Q: What does r²SCAN give for an In atom (bonded to 5 O; 3.73 Å from the defect) at an O vacancy holding one H (charge -1; as H on metal; the missing O was bonded to 2 In and 1 Ga; nearest metals Ga at 1.5 Å, In at 1.8 Å, In at 2.3 Å, Ga at 3.0 Å and Ga at 3.3 Å) in non-crystalline In-Ga oxide of metal composition In:Ga = 1:1 (remark: not checked against measurements; a learned potential made the glass; it may ionize in a larger cell; metals trap two of the electrons, and in HSE06 such forms are almost never as stable as charge +1; without the cell's charged background, about 0.2 eV higher per unit of positive charge; with the core hole its sign may differ)?
A: The In 1s BE shift (initial state only) vs. mean In BE of the defect-free film is 0.14 eV and the initial-state In 1s core-level binding energy shift relative to the same atom in the defect-free structure is 0.05 eV.

Q: What does r²SCAN give for an In atom (with a share of the trapped electrons; neighbours O at 2.11, 2.12, 2.18 and 2.28 Å; nearest metal Zn at 3.07 Å; 2.79 Å from the defect) at interstitial H (charge -1; as a hydroxyl; nearest metals Zn at 2.4 Å, Zn at 2.7 Å, Zn at 2.7 Å, In at 2.8 Å and In at 2.9 Å) in non-crystalline In-Zn oxide of metal composition In:Zn = 2:1 (remark: not checked against measurements; a learned potential made the glass; it may ionize in a larger cell; metals trap two of the electrons, and in HSE06 such forms are almost never as stable as charge +1; includes a lasting rearrangement of the glass; without the cell's charged background, about 0.2 eV higher per unit of positive charge; with the core hole its sign may differ)?
A: The In 1s BE shift (initial state only) vs. mean In BE of the defect-free film is 0.34 eV and the initial-state In 1s core-level binding energy shift relative to the same atom in the defect-free structure is 0.57 eV.